DFT results

r²SCAN+rVV10 gives MgSnSb2 in I-42d a B_0 of 42 GPa.
r2SCAN meta-GGA predicts that SrAuSn2 in P2_1/m has an interband ε_2 averaged over 800–2500 nm of 25.
r2SCAN meta-GGA predicts that Ti6MnRu5 in Immm has a real permittivity ε′ at 633 nm of 29 and an Im(ε) at 633 nm of 37.
r2SCAN meta-GGA gives HoMoB4 in Pbam a bulk-to-shear modulus ratio of 1.11, a longitudinal sound velocity of 7.85 km s⁻¹, a transverse elastic wave velocity v_t of 5.02 km s⁻¹, a Debye-averaged speed of sound of 5.51 km s⁻¹, a Debye temperature of 750 K and a minimum lattice contribution to the thermal conductivity of 2.1 W m⁻¹ K⁻¹.